180° (10-10) domain wall in the R3c phase of LiNbO3, the X wall, at -1% biaxial strain across the polar axis | r2SCAN | domain-wall width, defined as 2ξ of the fitted tanh profile: 2.0 angstrom